Simulation summary

Cr6(P3O10)(P2O7)2 (P21/m); r2SCAN+U; theoretical density: 3.44 g/cm3
ZnSr2SbO6 (#87); DFT (r2SCAN); theoretical density: 6.00 g/cm3
CaY2Ag2 (P4/mbm); DFT (r2SCAN) (remark: elastically unstable); theoretical density: 5.34 g/cm3
IrCeSi2 (#63); DFT (r2SCAN); theoretical density: 8.68 g/cm3
LaAuZnGe2 (I-4m2); DFT (r2SCAN); theoretical density: 8.94 g/cm3
CuBiAgF6 (#15); DFT (r2SCAN); theoretical density: 6.01 g/cm3
GaAuBa2 (#160); r2SCAN+rVV10; theoretical density: 5.63 g/cm3
Sc4RhZn (F-43m); DFT (r2SCAN); theoretical density: 4.78 g/cm3
PtV2Nb (#40); DFT (r2SCAN); theoretical density: 10.7 g/cm3
Pd7La3P4 (#12); DFT (r2SCAN); theoretical density: 8.20 g/cm3
BaSrYNbO6 (F-43m); DFT (r2SCAN); theoretical density: 5.63 g/cm3
HfRhSr2O6 (#12); DFT (r2SCAN); theoretical density: 7.16 g/cm3
SnRhMnTi (#216); DFT (r2SCAN); theoretical density: 8.54 g/cm3
PdF3 (#167); DFT (r2SCAN); theoretical density: 5.26 g/cm3
RhSr2F8 (#12); DFT (r2SCAN); theoretical density: 4.23 g/cm3
USiO4 (I41/amd); r2SCAN+U; theoretical density: 7.14 g/cm3 [observed: density = 7.155 g/cm³ (coffinite (zircon type), 298 K, X-ray diffraction)]
Pd2S3 (#59); r2SCAN+rVV10 (remark: elastically unstable); theoretical density: 4.84 g/cm3
Pt2RhCo5 (#107); DFT (r2SCAN); theoretical density: 12.9 g/cm3
Rh4NiFe3 (#47); DFT (r2SCAN); theoretical density: 10 g/cm3
ScCoGe3 (Cmmm); DFT (r2SCAN); theoretical density: 6.38 g/cm3
InBa2AsS5 (#36); r2SCAN+rVV10; theoretical density: 4.48 g/cm3
TiFeBa2O6 (#156); r2SCAN+U; theoretical density: 6.01 g/cm3
Sr3Sn2O7 (Cmcm); DFT (r2SCAN); theoretical density: 5.97 g/cm3
InHfF5 (P21/c); DFT (r2SCAN); theoretical density: 6.16 g/cm3